Computed values

LDA on r2SCAN+rVV10 geometries run on freestanding HfO₂ membrane with (1̄01) faces and 8 cation layers, derived from the monoclinic P21/c polymorph, with 5 H2O taken up on each face per 35 Å² cell (remark: the same calculation in r2SCAN+rVV10 missed its lab check) finished: surface energy (mean of both faces, relative to the crystal and free H2O at 0 K) = -1.60 J/m2, energy change from the bare film (per H2O taken up, negative if favorable) = -1.433 eV
LDA on r2SCAN+rVV10 geometries run on a free-standing (101) film of 5 cation layers cut from tetragonal (P42/nmc) ZrO2, indexed on a 3.6 × 3.6 × 5.2 Å cell, 1×2 cell, bare (remark: not checked against measurements) finished: surface energy (mean of both faces) = 1.40 J/m2, energy relative to the bulk monoclinic (P21/c) phase = 451.0 meV per cation, energy of the crystal that it was cut from relative to the bulk monoclinic (P21/c) phase = 54.7 meV per cation, magnitude of the difference between its faces' vacuum levels = 0.00 eV